Calculated properties

Crystal  Symmetry  Case  Functional  Remark  Result
Fe6Co2N  I4/mmm  (101) surface, 16.5 Å film  GGA-PBEsol  -  mean density of states in a window of roughly ±0.2 eV centred on E_F 0.961 states/eV per atom; electron spin polarization in an energy window around E_F -40.51 %; largest atomic spin magnetic moment 2.368 μB
ZrPdAg  I4mm  -  GGA-PBEsol  -  mean density of states in a window of roughly ±0.2 eV centred on E_F 0.475 states/eV per atom; mean Fermi velocity ⟨v_F⟩ 4.466 10⁵ m/s; Voigt–Reuss–Hill shear modulus 50.27 GPa; modulus of elasticity (Hill average) 135.7 GPa; elastic modulus C11 182.0 GPa; elastic modulus C12 155.3 GPa
palladium tantalum fluoride PdTaF₆  #12  -  r2SCAN+D3(BJ)  -  mean density of states in a window of roughly ±0.2 eV centred on E_F 0.584 states/eV per atom
intermetallic Fe₂Ir  #12  -  GGA-PBEsol  doubtful: it relaxed to a cell whose proportions differ from the given one's by over 8%  mean density of states in a window of roughly ±0.2 eV centred on E_F 1.125 states/eV per atom; electron spin polarization in an energy window around E_F 4.19 %; Voigt–Reuss–Hill shear modulus 115.1 GPa; modulus of elasticity (Hill average) 286.6 GPa; largest atomic spin magnetic moment 2.263 μB; Hill-averaged Poisson ratio 0.245
Fe2Co2Ni  I4mm  -  BEEF-vdW  -  mean density of states in a window of roughly ±0.2 eV centred on E_F 1.091 states/eV per atom; electron spin polarization in an energy window around E_F -67.71 %; largest atomic spin magnetic moment 2.600 μB
HfTaNb2C4  R3m  (11-20) surface, 6.3 Å film  GGA-PBEsol  -  mean density of states in a window of roughly ±0.2 eV centred on E_F 0.406 states/eV per atom
tantalum vanadium silicide TaVSi  #129  -  r²SCAN  -  mean density of states in a window of roughly ±0.2 eV centred on E_F 0.501 states/eV per atom
intermetallic RuCu₅  #12  -  rMS-RPBEl  -  mean density of states in a window of roughly ±0.2 eV centred on E_F 0.481 states/eV per atom
LaSnSe  I4/mmm  (100) surface, 4.2 Å film  r2SCAN+SOC  -  mean density of states in a window of roughly ±0.2 eV centred on E_F 0.670 states/eV per atom
(110) intermetallic Mo₄Cr₅ surface  #139  12.6 Å thick film  DFT-LDA  -  mean density of states in a window of roughly ±0.2 eV centred on E_F 0.919 states/eV per atom
Pd2NiTe6  C2/m  (010) surface, 6.0 Å film  GGA-PBEsol  -  mean density of states in a window of roughly ±0.2 eV centred on E_F 0.471 states/eV per atom
CrNi5  P4/mmm  -  r²SCAN  -  mean density of states in a window of roughly ±0.2 eV centred on E_F 1.133 states/eV per atom; electron spin polarization in an energy window around E_F -37.62 %; largest atomic spin magnetic moment 0.815 μB
(110) intermetallic Ti₃Mo₂Pt surface  #123  8.9 Å thick film  GGA-PBEsol  -  mean density of states in a window of roughly ±0.2 eV centred on E_F 1.094 states/eV per atom
Hf₆Si₂P  #189  -  r2SCAN+SOC  -  mean density of states in a window of roughly ±0.2 eV centred on E_F 0.254 states/eV per atom
FePtNi2  I4/mmm  (100) surface, 7.3 Å film  HSE  doubtful: the cells may be in different spin or electronic states, so their differences needn't come from the stated change  mean density of states in a window of roughly ±0.2 eV centred on E_F 0.232 states/eV per atom; electron spin polarization in an energy window around E_F -30.13 %; largest atomic spin magnetic moment 3.501 μB
UAs  Pm-3m  (110) surface, 9.8 Å film  HSE  -  mean density of states in a window of roughly ±0.2 eV centred on E_F 0.386 states/eV per atom; electron spin polarization in an energy window around E_F 57.34 %
intermetallic Ag₃Al  -  (112̄0)-cut slab, thickness ≈ 9 Å  GGA-PBEsol  -  mean density of states in a window of roughly ±0.2 eV centred on E_F 0.316 states/eV per atom
ZrSeTe  Cm  sheet, 2 layers  SG4  -  mean density of states in a window of roughly ±0.2 eV centred on E_F 0.207 states/eV per atom
intermetallic InSnBi  #156  -  HSE  -  mean density of states in a window of roughly ±0.2 eV centred on E_F 0.464 states/eV per atom; mean Fermi velocity ⟨v_F⟩ 12.34 10⁵ m/s
CoNi2  Immm  (001) surface, 3.7 Å film  PBEsol+SOC  -  mean density of states in a window of roughly ±0.2 eV centred on E_F 1.400 states/eV per atom; largest atomic spin magnetic moment 1.682 μB; maximum on-site orbital magnetic moment (absolute value) 0.089 μB
(110) intermetallic CoPtNi₂Al₂ surface  #99  8.0 Å thick film  HSE12s  -  mean density of states in a window of roughly ±0.2 eV centred on E_F 0.343 states/eV per atom; electron spin polarization in an energy window around E_F -2.33 %; largest atomic spin magnetic moment 2.025 μB
platinum nickel germanide Pt₂NiGe₄  #166  (112̄0) facet, 9.8 Å thick film  r²SCAN  -  mean density of states in a window of roughly ±0.2 eV centred on E_F 0.441 states/eV per atom
(100) intermetallic Sc₅SnBi₄ surface  #87  9.4 Å thick film  HISS  -  mean density of states in a window of roughly ±0.2 eV centred on E_F 0.362 states/eV per atom
intermetallic TiAl₅  #12  -  vdW-DF-cx  -  mean density of states in a window of roughly ±0.2 eV centred on E_F 0.694 states/eV per atom